crystal; space group; system; theory; remark; integrated spin density summed over all B sites [electrons]; integrated spin density summed over all H sites [electrons]; integrated spin density summed over all N sites [electrons]; integrated spin density summed over all Si sites [electrons]
h-BN; P6₃/mmc; substitutional Si impurity at the B site adjacent to a H interstitial defect, lattice parameters fixed at measured values, defect charge +1, total spin 1/2, approximate point group Cs; DD-PBE0 on HSE06 geometries; this charge is never the stable one; 0.08; 0.02; 0.32; 0.58